Calculated properties

When F on O's site in tetragonal scheelite BiVO4 (I41/a) is calculated with HSE06 hybrid DFT, the transition level above valence band (+1/0) is 1.82 eV and the transition level below conduction band (+1/0) is 1.47 eV. When the point defect La_Y in rhombohedral La3YO6 (#148) (site 3b at 0 0 0.5) is calculated with DD-RSH-CAM, the transition level above valence band (0/-1) is 5.99 eV, the transition level below conduction band (0/-1) is 0.71 eV, the transition level above valence band (-1/-2) is 6.37 eV and the transition level below conduction band (-1/-2) is 0.33 eV. When the point defect v_Ge in orthorhombic BaGe2O5 (#64) (site 8f at 0 -0.0 0.36) is calculated with r²SCAN with HSE06 band edges, the transition level above valence band (-1/-2) is 2.40 eV, the transition level below conduction band (-1/-2) is 1.51 eV, the transition level above valence band (-2/-3) is 2.56 eV, the transition level below conduction band (-2/-3) is 1.35 eV, the transition level above valence band (-3/-4) is 3.13 eV and the transition level below conduction band (-3/-4) is 0.78 eV. When the point defect v_Cu in monoclinic Cu2CdGeTeS3 (#8) is calculated with r²SCAN with HSE06 band edges, the transition level above valence band (0/-1) is 0.05 eV and the transition level below conduction band (0/-1) is 1.15 eV. We ran HSE06 hybrid DFT on the point defect H_i in orthorhombic La3CuO2S3 (#62) and found that its transition level above valence band (+1/-1) is 1.25 eV and its transition level below conduction band (+1/-1) is 0.57 eV. We ran HSE06 hybrid DFT on F on S's site in MgZnSeS (R3m) (remark: further charges may be stable) and found that its transition level above valence band (+1/-1) is 2.56 eV and its transition level below conduction band (+1/-1) is 0.47 eV. We ran HSE06 hybrid DFT on the point defect v_Cu in monoclinic Cu2InGaTe2Se2 (#5) (site 2b at 0 0.27 0.5) and found that its transition level above valence band (0/-1) is 0.03 eV and its transition level below conduction band (0/-1) is 0.94 eV. When the point defect O_i in monoclinic BaSi2O5 (#15) is calculated with DD-RSH-CAM, the transition level above valence band (-1/-2) is 5.24 eV and the transition level below conduction band (-1/-2) is 3.88 eV.